Computed values

Within r2SCAN meta-GGA, a substitutional Mg impurity at the Ge site (Mg$_{Ge}$) (site 2 of 3) in Ge$_{4}$Ir in P3$_{1}$21 (1 of 24 replaced) is found to have a density of states N(E) averaged over approximately E$_{F}$ ± 0.4 eV of 0.260 states/eV per atom.
Within DFT (PBEsol), Mo$_{3}$W$_{5}$ in R32 is found to have a density of states N(E) averaged over approximately E$_{F}$ ± 0.4 eV of 0.523 states/eV per atom.
Within HSE03, a substitutional Sb impurity at the Te site (Sb$_{Te}$) in MnPd$_{2}$Te$_{4}$ in I4$_{1}$/amd (1 of 16 replaced) is found to have a density of states N(E) averaged over approximately E$_{F}$ ± 0.4 eV of 0.513 states/eV per atom, a spin polarization ratio near the Fermi energy of -15.98 %, a total spin moment m$_{s}$ of the cell of 15.75 μ_B and a highest spin magnetic moment among all atomic sites of 4.489 μ_B.
As substituting for Ge in HfTi9Ge6 in P312 (1 in 12) was studied in AM05, where its density of states N(E) averaged over approximately E$_{F}$ ± 0.4 eV equals 0.793 states/eV per atom.
A neutral Ni-on-Mo antisite (next to 6 Mo, 4 Ni and 2 W) in W3Mo3Ni2 in P4mm (32-atom cell) was studied in DFT (PBEsol), where its density of states N(E) averaged over approximately E$_{F}$ ± 0.4 eV equals 0.849 states/eV per atom.
Pd substituting for Ta in D022 TaAl3 in I4/mmm (1 in 9) was studied in HSE06 hybrid DFT, where its density of states N(E) averaged over approximately E$_{F}$ ± 0.4 eV equals 0.146 states/eV per atom.
A neutral Ta vacancy (15-fold site) in Ta4Ga2N in Pbam (28-atom cell) was studied in DFT (PBEsol), where its density of states N(E) averaged over approximately E$_{F}$ ± 0.4 eV equals 0.450 states/eV per atom.
Within HSE06 hybrid DFT, Ir$_{8}$V in I4/mmm is found to have a density of states N(E) averaged over approximately E$_{F}$ ± 0.4 eV of 0.718 states/eV per atom.